{"compound": "cubic Y₃Al₅O₁₂(110)/cubic ErNiSb(110) heterojunction", "method": "r2SCAN+rVV10 with HSE06 band edges", "remark": "4f levels left out", "valence-band edge of the film above that of the substrate [eV]": -4.61, "conduction-band edge of the film above that of the substrate [eV]": 1.24}
{"compound": "cubic SiC₂N₄(100)/monoclinic HfO₂(111̄) heterojunction", "method": "r2SCAN+rVV10 with HSE06 band edges", "valence-band edge of the film above that of the substrate [eV]": 0.551, "conduction-band edge of the film above that of the substrate [eV]": 0.449}
{"compound": "chalcopyrite MgGeAs₂(100)/orthorhombic AlInN₂(100) [wurtzite (11-20)] heterojunction", "method": "r2SCAN+rVV10 with HSE06 band edges", "valence-band edge of the film above that of the substrate [eV]": 1.95, "conduction-band edge of the film above that of the substrate [eV]": 0.951}
{"compound": "P63/mmc CaIn2P2(0001) on F-43m InP(111)B, fit 2", "method": "r2SCAN+rVV10 with HSE06 band edges", "valence-band edge of the film above that of the substrate [eV]": 0.590, "conduction-band edge of the film above that of the substrate [eV]": 0.349}
{"compound": "R3c BiAlO3(11-20) on Pm-3m Na3OCl(110), fit 2", "method": "r2SCAN+rVV10 with HSE06 band edges", "valence-band edge of the film above that of the substrate [eV]": -0.694, "conduction-band edge of the film above that of the substrate [eV]": -0.675}
{"compound": "spinel MgIn₂S₄(100)/orthorhombic SiS₂(010) heterojunction", "method": "r2SCAN+rVV10 with HSE06 band edges", "valence-band edge of the film above that of the substrate [eV]": -0.383, "conduction-band edge of the film above that of the substrate [eV]": -1.53}
{"compound": "P42/mnm MgF2(100) on P213 RuSi(100)", "method": "r2SCAN+rVV10 with HSE06 band edges", "valence-band edge of the film above that of the substrate [eV]": -6.36, "conduction-band edge of the film above that of the substrate [eV]": 2.58}
{"compound": "rhombohedral Bi₂Te₂Se(0001)/cubic InP(111)B heterojunction", "method": "r2SCAN+rVV10 with HSE06 band edges", "valence-band edge of the film above that of the substrate [eV]": -0.609, "conduction-band edge of the film above that of the substrate [eV]": -1.69}